Q: What does evGW0@PBEsol give for Cd₄HgMgSe₄Te₂ (space group Pmn2₁, orthorhombic) (2 + 2 superlattice)?
A: The calculated band gap is 1.00 eV.

Q: What does DFT (PBEsol) give for Sc2Ti2GaGe (space group P4/nmm) (2 + 2 superlattice)?
A: The density of states within about 0.4 eV of the Fermi level is 0.998 states/eV per atom.